According to r2SCAN, CsTi12Mo3C12O6 (space group P-62m) has a density of 5.00 g/cm³, a cohesive energy of 6.84 eV/atom and a states at Fermi level of 0.254 per eV per atom. At the r2SCAN level, CsHf2Zr3N6 (space group P-3m1) shows a density of 8.60 g/cm³, an energy above competing phases of 44 meV/atom, a cohesive energy of 6.62 eV/atom and a states at Fermi level of 0.24 per eV per atom. At the r2SCAN level, Y3Ir (space group Pnma) shows a density of 7.01 g/cm³, an energy above competing phases of 2 meV/atom, a cohesive energy of 5.47 eV/atom and a states at Fermi level of 0.96 per eV per atom. At the r2SCAN level, SrNi4B (space group Imma) shows a density of 7.16 g/cm³, an energy above competing phases of 40 meV/atom, a cohesive energy of 4.60 eV/atom and a states at Fermi level of 0.60 per eV per atom. According to r²SCAN+rVV10, Hf7Nb2C8As2 (space group P-3m1) has a density of 11.05 g/cm³, an energy above competing phases of 70 meV/atom, a cohesive energy of 7.68 eV/atom and a states at Fermi level of 0.37 per eV per atom. According to r2SCAN, ScFe2Co4Pt9 (space group P4/mmm) has a density of 15.75 g/cm³, an energy above competing phases of 53 meV/atom, a cohesive energy of 5.62 eV/atom and a states at Fermi level of 0.66 per eV per atom. According to r2SCAN, ordered Cu2Cd0.5Zn0.5GeO4 (space group P2/c) has a density of 6.27 g/cm³, an energy above competing phases of 34 meV/atom and a cohesive energy of 4.26 eV/atom. According to r2SCAN, Rb3SrIO6 (space group C2/c) has a density of 4.47 g/cm³, an energy above competing phases of 25 meV/atom and a cohesive energy of 3.59 eV/atom. According to r2SCAN, Pd4V3Mo4N5 (space group P-6m2) has a density of 9.42 g/cm³, an energy above competing phases of 15 meV/atom, a cohesive energy of 5.46 eV/atom and a states at Fermi level of 0.46 per eV per atom. At the r2SCAN level, lanthanum tantalate (LaTaO4) (space group P2/c) shows a density of 7.69 g/cm³, an energy above competing phases of -52 meV/atom and a cohesive energy of 7.37 eV/atom. According to r2SCAN, Pd3Au7 (space group C2/m) has a density of 16.86 g/cm³, an energy above competing phases of 18 meV/atom and a cohesive energy of 3.71 eV/atom. At the r²SCAN+rVV10 level, ordered GeTe0.5Se0.5 (space group Pmc21) shows a density of 5.61 g/cm³, an energy above competing phases of 59 meV/atom and a cohesive energy of 3.43 eV/atom. According to r²SCAN+U, Cr8PaSn7GeAs7O48 (space group Cmm2) has a density of 6.25 g/cm³ and an energy above competing phases of 45 meV/atom. According to r2SCAN, RbTl3V2O7 (space group P-3m1) has a density of 6.29 g/cm³, an energy above competing phases of -13 meV/atom and a cohesive energy of 4.80 eV/atom. At the r2SCAN level, B3AsO6 (space group C2/c) shows a density of 2.66 g/cm³ and a cohesive energy of 6.05 eV/atom. At the r²SCAN+U level, calcium ferrite (CaFe2O4) (space group Pnma) shows a density of 4.80 g/cm³ and an energy above competing phases of -8 meV/atom. When CaFe2O4 (Pnma) is measured, the density is 4.68 g/cm³.